Computed values

With r2SCAN, we obtain for CaGeP2S6 (space group P1) a K_0 of 14 GPa. Calculations on CaPd₃O₆ (space group Cmmm) with r2SCAN yield a calculated density of 6.50 g/cm^3, an energy above the convex hull of competing phases of -42 meV/atom and a cohesive energy of the solid of 4.30 eV atom⁻¹. With r2SCAN, of the electrons alone, at long wavelengths, we obtain for bismuth indate (space group R3c) a Δn of 0.079 and a refractive index (RI) of 2.309. With HSE06, we obtain for CuBe₄AlO₆ (space group R3̄m) (temperature: 300) a phonon thermal conductivity along c at 300 K from Boltzmann transport calculations with the HSE06 hybrid functional of 44.07 W/(m·K).